Computed values

Within DFT (r2SCAN), monoclinic Ca₃NiGe₃ (calcium nickel germanide) (space group #12) is found to have an avg. Im ε_inter for λ from 800 to 2500 nm of 13.
tetragonal intermetallic Hf₂CoZn (space group #123) was studied in DFT (r2SCAN), where its avg. Im ε_inter for λ from 800 to 2500 nm equals 28.